Simulation summary

- CaHg2Rb2Se4 (#12): r²SCAN+rVV10 shifted to the HSE06 gap n at 589 nm along the indicatrix axis 10° from the crystallographic c axis 2.54, index of refraction for b-polarized light (589 nm) 2.85, RI at 589 nm (vibration direction 29° from a) 2.87
- Ca2Ga5Pd3 (#72): DFT-r2SCAN hyperbolic bandwidth 0.00 eV, average imaginary part of the interband relative permittivity (800–2500 nm) 44
- C2InSiTa4 (#187): DFT-r2SCAN density of states at the Fermi energy including spin-orbit interaction 0.33 per eV per atom
- F5HRu (#15): r²SCAN+rVV10 mean-field critical temperature 61 K, Weiss temperature θW -64 K, total magnon bandwidth W_mag 16 meV, max. magnon speed 8.7 km/s, smallest spin wave velocity 1.0 km/s
- CsPtOsO6 (Imma): DFT-r2SCAN formation energy from the elements -1.11 eV per atom
- CaNRh (#123): DFT-r2SCAN orbital-resolved DOS at EF for Ca 3d (eV⁻¹ per Ca atom) 0.16, orbital-resolved DOS at EF for Rh 4d (eV⁻¹ per Rh atom) 0.62, orbital-resolved DOS at EF for N 2p (eV⁻¹ per N atom) 0.29
- B4CoFe3 (#6): DFT-r2SCAN ρλ along the worst axis 53.3 ×10⁻¹⁶ Ω m²
- CsHSeSiTe (#8): r²SCAN+SOC valence-band spin splitting 12 meV, valence-band spin-splitting constant 0.28 eV Å, conduction-band spin splitting Δc 12 meV
- MoO5U (#15): r²SCAN+U average electron effective mass 2.90 m_0
- Ba2In4PdPt3 (#115): DFT-r2SCAN magnitude of e²qQ/h at the Pd site 146 MHz, highest-frequency Pd NQR line 43.9 MHz
- Nb2PdPt (#65): DFT-r2SCAN elastic stiffness C11 402 GPa, elastic stiffness C12 164 GPa, elastic stiffness C13 99.9 GPa, elastic stiffness C22 379 GPa, elastic stiffness C23 161 GPa, elastic stiffness C33 415 GPa
- AlBiO3 (#160): r²SCAN shifted to the HSE06 gap+SOC refractive index extrapolated to infinite wavelength 2.26, high-frequency relative permittivity 5.11, RI at 589 nm 2.36, long-wavelength Δn 0.069, refractive-index anisotropy at 589 nm 0.097, Abbe number 18
- ScZr2 (Cmcm): DFT-r2SCAN Im ε_inter at ħω = 0.5 eV 53, Im ε_inter at ħω = 0.75 eV 45, Im ε_inter at ħω = 1 eV 44, Im ε_inter at ħω = 1.25 eV 31, Im ε_inter at ħω = 1.5 eV 33, Im ε_inter at ħω = 2 eV 25
- K3S6Sn2U (#12): r²SCAN+rVV10 magnitude of the U spin magnetic moment with spin-orbit coupling 1.12 μB
- Mg2RuSi2 (C2/m): DFT-r2SCAN wavelength of the dip in reflectivity 490 nm, dip reflectance 44 %
- In3MgY4 (#139): DFT-r2SCAN volume 26.5 Å³ per atom